C-type yttrium sesquioxide, Al incorporated on the Y sublattice next to N incorporated on the O sublattice ($\mathrm{Al_{Y}}$–$\mathrm{N_{O}}$), charge 0, spin 1/2, on the Y site with 6 O at a mean 2.28 Å, about C1 symmetry, nucleus: O with 1 Al at 1.85 Å and 3 Y at 2.33 to 2.41 Å, 2.9 Å from the atom with the most spin by PBEsol on HSE06 geometries -> isotropic ¹⁷O hyperfine coupling a -4.31 MHz, axial ¹⁷O hyperfine coupling b (A∥ = a + 2b) -4.20 MHz, quadrupole coupling eQVzz/h of ¹⁷O -1.45 MHz, net spin on the atom (in its Voronoi cell) 0.025 electrons
hafnium zirconate (HfZrO$_{4}$) (Pc), Ga incorporated on the Hf sublattice next to W incorporated on the Hf sublattice ($\mathrm{Ga_{Hf}}$–$\mathrm{W_{Hf}}$), polar orthorhombic phase, Hf and Zr in alternate (001) planes, charge -2, spin 3/2, about C1 symmetry, nucleus: O with 2 Zr at 2.11 to 2.23 Å, 1 W at 2.19 Å and 1 Hf at 2.26 Å, 2.19 Å from the atom with the most spin by r2SCAN on HSE06 geometries (remark: in a test radical the isotropic part was over 25% off the all-electron value) -> isotropic ¹⁷O hyperfine coupling a -6.37 MHz, axial ¹⁷O hyperfine coupling b (A∥ = a + 2b) 1.48 MHz
alpha-aluminum(III) oxide (R$\bar{3}$c), Zn incorporated on the Al sublattice next to a Cu interstitial ($\mathrm{Zn_{Al}}$–$\mathrm{Cu_{i}}$), charge +1, spin 1/2, about C1 symmetry, nucleus: O with 4 Al at 1.93 to 2.08 Å and 1 Cu at 1.96 Å, 1.96 Å from the atom with the most spin by r2SCAN on HSE06 geometries (remark: in a test radical the isotropic part was over 25% off the all-electron value) -> isotropic ¹⁷O hyperfine coupling a -36.9 MHz, axial ¹⁷O hyperfine coupling b (A∥ = a + 2b) -16.7 MHz
magnesium monoxide (MgO), B incorporated on the Mg sublattice next to Ti incorporated on the Mg sublattice ($\mathrm{B_{Mg}}$–$\mathrm{Ti_{Mg}}$), charge 0, spin 3/2, about C1 symmetry, nucleus: O with 1 B at 1.54 Å and 5 Mg at 2.08 to 2.37 Å, 3.49 Å from the atom with the most spin by r2SCAN on HSE06 geometries (remark: a state with opposed spins is lower; the ground state is unsure; in a test radical the isotropic part was over 25% off the all-electron value) -> isotropic ¹⁷O hyperfine coupling a -24.0 MHz, axial ¹⁷O hyperfine coupling b (A∥ = a + 2b) -1.97 MHz
monoclinic hafnium(IV) oxide, Lu incorporated on the Hf sublattice ($\mathrm{Lu_{Hf}}$), charge 0, spin 1/2, about C1 symmetry, nucleus: O with 3 Hf at 2.04 to 2.16 Å, 2.71 Å from the atom with the most spin by DD-PBE0 on HSE06 geometries (remark: a lower, rearranged state exists) -> isotropic ¹⁷O hyperfine coupling a -10.8 MHz, axial ¹⁷O hyperfine coupling b (A∥ = a + 2b) -13.1 MHz, quadrupole coupling eQVzz/h of ¹⁷O -1.49 MHz, net spin on the atom (in its Voronoi cell) 0.076 electrons
monoclinic ZrO2 (P21/c), Ga on Zr's site next to Sc on Zr's site, charge -1, spin 1/2, about C1 symmetry, nucleus: O with 3 Zr at 2.05 to 2.20 Å, 2.73 Å from the atom with the most spin by hybrid DFT (HSE06) (remark: this charge is never the stable one) -> isotropic ¹⁷O hyperfine coupling a -9.84 MHz, axial ¹⁷O hyperfine coupling b (A∥ = a + 2b) -7.52 MHz, net spin on the atom (in its Voronoi cell) 0.042 electrons, net s spin on the atom (in its PAW sphere) 0.002 electrons, net p spin on the atom (in its PAW sphere) 0.038 electrons
rutile titanium(IV) oxide (P4$_{2}$/mnm), Ir incorporated on the Ti sublattice ($\mathrm{Ir_{Ti}}$), charge 0, spin 1/2, about C2h symmetry, nucleus: O with 1 Ir at 1.96 Å and 2 Ti at 1.97 to 1.98 Å, 1.96 Å from the atom with the most spin, mean of 2 alike by r2SCAN on HSE06 geometries (remark: in a test radical the isotropic part was over 25% off the all-electron value) -> isotropic ¹⁷O hyperfine coupling a -9.18 MHz, axial ¹⁷O hyperfine coupling b (A∥ = a + 2b) -12.6 MHz
β-Ga2O3 (C2/m), Fe on Ga's site next to Si on Ga's site, charge +1, spin 5/2, on the Ga site with 4 O at a mean 1.84 Å and the Ga site with 6 O at a mean 2.00 Å, about Cs symmetry, nucleus: O with 3 Ga at 1.87 to 2.09 Å and 1 Fe at 2.12 Å, 2.12 Å from the atom with the most spin, mean of 2 alike by DD-PBE0 on HSE06 geometries -> isotropic ¹⁷O hyperfine coupling a -9.45 MHz, axial ¹⁷O hyperfine coupling b (A∥ = a + 2b) -2.52 MHz, quadrupole coupling eQVzz/h of ¹⁷O -2.54 MHz, net spin on the atom (in its Voronoi cell) 0.071 electrons
A-lanthanum sesquioxide, Zr incorporated on the La sublattice next to the O self-interstitial ($\mathrm{Zr_{La}}$–$\mathrm{O_{i}}$), charge +2, spin 1/2, about C1 symmetry, nucleus: O with 1 Zr at 2.10 Å, 1 O at 2.41 Å and 3 La at 2.52 to 2.57 Å, 2.41 Å from the atom with the most spin by DD-PBE0 on HSE06 geometries -> isotropic ¹⁷O hyperfine coupling a -20.6 MHz, axial ¹⁷O hyperfine coupling b (A∥ = a + 2b) -20.5 MHz, quadrupole coupling eQVzz/h of ¹⁷O -1.31 MHz, net spin on the atom (in its Voronoi cell) 0.123 electrons
HfSiO4 (I41/amd), Ti on Hf's site next to interstitial H, charge 0, spin 1/2, about C1 symmetry, nucleus: O with 1 Si at 1.62 Å, 1 Hf at 2.11 Å and 1 Ti at 2.17 Å, 2.17 Å from the atom with the most spin by DD-PBE0 on HSE06 geometries -> isotropic ¹⁷O hyperfine coupling a 2.32 MHz, axial ¹⁷O hyperfine coupling b (A∥ = a + 2b) -0.69 MHz, net spin on the atom (in its Voronoi cell) 0.000 electrons
α-quartz germanium(IV) oxide (P3$_{1}$21), F incorporated on the O sublattice next to F incorporated on the O sublattice ($\mathrm{F_{O}}$–$\mathrm{F_{O}}$), charge +1, spin 1/2, about C1 symmetry, nucleus: O with 2 Ge at 1.74 to 1.76 Å, 3.07 Å from the atom with the most spin by PBEsol on HSE06 geometries (remark: this charge is never the stable one) -> isotropic ¹⁷O hyperfine coupling a -16.2 MHz, axial ¹⁷O hyperfine coupling b (A∥ = a + 2b) -3.21 MHz, quadrupole coupling eQVzz/h of ¹⁷O -7.14 MHz, net spin on the atom (in its Voronoi cell) 0.030 electrons
ZrSiO4 (I41/amd), Al on Si's site, charge +1, spin 1, about C2 symmetry, nucleus: O with 1 Al at 1.79 Å and 2 Zr at 2.23 to 2.38 Å, with the most spin, mean of 2 alike by hybrid DFT (HSE06) (remark: a lower, rearranged state exists) -> isotropic ¹⁷O hyperfine coupling a -23.6 MHz, axial ¹⁷O hyperfine coupling b (A∥ = a + 2b) -62.2 MHz, quadrupole coupling eQVzz/h of ¹⁷O -14.4 MHz, field-gradient asymmetry η 0.18, net spin on the atom (in its Voronoi cell) 0.849 electrons, net s spin on the atom (in its PAW sphere) 0.012 electrons